Simulation summary

LC-ωPBE gives a silicon dangling bond back-bonded to three carbon atoms near the interface of Al2O3 with the (0001) face of 4H-SiC (0.8 Å into the 4H-SiC from interface 1, the Si face, (0001), of 4H-SiC against Al2O3, total charge 0, reaction: Si• + NH3 → Si-NH2 + H) (remark: one path at one site in one model; an end point may not be fully relaxed; not checked against measurements) an energy of the final state with respect to the neutral dangling bond plus free NH3 of -0.26 eV.